Simulation summary

hexagonal boron nitride, complex formed by magnesium substituting for boron and a nitrogen-on-boron antisite, at the measured lattice, charge 0, spin 1/2, about C1 symmetry, nucleus: N with 3 N at 1.31 to 1.41 Å, part of the defect and with the most spin | PBEsol on HSE06 geometries | ¹⁴N isotropic hyperfine coupling constant: 27.4 MHz | ¹⁴N anisotropic hyperfine constant b (A∥ = a + 2b): 24.8 MHz | ¹⁴N nuclear quadrupole coupling constant: -5.64 MHz | N↑ − N↓ in the atom's Voronoi cell: 0.367 electrons
wurtzite AlN (space group P63mc), Ca on Al's site next to Ge on Al's site, charge -1, spin 1/2, about C1 symmetry, nucleus: N with 3 Al at 1.88 to 1.90 Å and 1 Ge at 2.00 Å, 2.0 Å from the atom with the most spin | r²SCAN on HSE06 geometries (remark: this charge is never the stable one; in a test radical the isotropic part was over 25% off the all-electron value) | ¹⁴N isotropic hyperfine coupling constant: 76.5 MHz | ¹⁴N anisotropic hyperfine constant b (A∥ = a + 2b): 6.36 MHz
β-trisilicon tetranitride, mercury substituting for silicon, charge -3, spin 1/2, about Cs symmetry, nucleus: N with 2 Si at 1.64 Å and 1 Hg at 2.42 Å, 2.42 Å from the atom with the most spin, mean of 2 alike | r²SCAN on HSE06 geometries (remark: this charge is never the stable one; in a test radical the isotropic part was over 25% off the all-electron value) | ¹⁴N isotropic hyperfine coupling constant: 4.97 MHz | ¹⁴N anisotropic hyperfine constant b (A∥ = a + 2b): 2.02 MHz
Si2N2O (space group Cmc21), N on O's site next to N on O's site, charge -1, spin 1/2, about Cs symmetry, nucleus: N with 2 Si at 1.62 Å, part of the defect, 4.02 Å from the atom with the most spin | hybrid DFT (HSE06) (remark: this charge is never the stable one) | ¹⁴N isotropic hyperfine coupling constant: 1.51 MHz | ¹⁴N anisotropic hyperfine constant b (A∥ = a + 2b): 0.50 MHz | ¹⁴N nuclear quadrupole coupling constant: 0.81 MHz | asymmetry parameter of the electric-field-gradient (EFG) tensor: 0.48 | N↑ − N↓ in the atom's Voronoi cell: 0.008 electrons | s-orbital spin population in the atom's PAW sphere: 0.001 electrons
wurtzite gallium mononitride, complex formed by calcium substituting for gallium and germanium substituting for gallium, charge +1, spin 1/2, about C1 symmetry, nucleus: N with 3 Ga at 1.96 to 1.98 Å and 1 Ca at 2.25 Å, with the most spin | PBEsol on HSE06 geometries | ¹⁴N isotropic hyperfine coupling constant: 13.3 MHz | ¹⁴N anisotropic hyperfine constant b (A∥ = a + 2b): 19.0 MHz | ¹⁴N nuclear quadrupole coupling constant: 0.57 MHz | N↑ − N↓ in the atom's Voronoi cell: 0.409 electrons